Simulation summary

## tetragonal YTaO4 (space group I-4m2), on the lattice of ScTaO4
DFT (PBEsol) results
mean distance to the closest neighbouring atom: 1.962 Å
mean Y-site bond distance (CN = 6): 2.156 Å

## rhombohedral GaS (space group R3m), +3.6% uniaxial strain along [0001], other dimensions held
PBE+D3(BJ) results
mean distance to the closest neighbouring atom: 2.344 Å
minimum distance from S to its nearest neighbors: 2.344 Å
longest center-to-vertex distance in the S coordination polyhedron: 2.344 Å

## orthorhombic PbSi3C4 (space group Pmm2), on the lattice of SnSi3C4
DFT (PBEsol) results
mean distance to the closest neighbouring atom: 1.911 Å
mean Pb-site bond distance (CN = 4): 2.184 Å

## A15 Nb3Pt (space group Pm-3n), +2% uniaxial strain along [110], other dimensions held
DFT (PBEsol) results
mean distance to the closest neighbouring atom: 2.652 Å
minimum distance from Nb to its nearest neighbors: 2.563 Å
longest center-to-vertex distance in the Nb coordination polyhedron: 3.193 Å

## antifluorite Be2C, +2.4% biaxial strain in the (110) plane, other dimensions held
DFT (PBEsol) results
mean distance to the closest neighbouring atom: 1.881 Å
minimum distance from Be to its nearest neighbors: 1.881 Å
longest center-to-vertex distance in the Be coordination polyhedron: 1.916 Å

## BaCoOSe (space group Cmcm), +2.4% biaxial strain in the (001) plane, other dimensions held
DFT (PBEsol) results
mean distance to the closest neighbouring atom: 2.292 Å
minimum distance from Se to its nearest neighbors: 2.443 Å
longest center-to-vertex distance in the Se coordination polyhedron: 2.443 Å

## tetragonal FePdCo2 (space group I4/mmm), +2.4% biaxial strain in the (001) plane, other dimensions held
r2SCAN meta-GGA results
mean distance to the closest neighbouring atom: 2.624 Å
minimum distance from Fe to its nearest neighbors: 2.624 Å
longest center-to-vertex distance in the Fe coordination polyhedron: 2.651 Å

## rhombohedral NaBiO3 (space group R-3), on the lattice of NaNbO3
DFT (PBEsol) results
mean distance to the closest neighbouring atom: 2.086 Å
mean Bi-site bond distance (CN = 6): 2.092 Å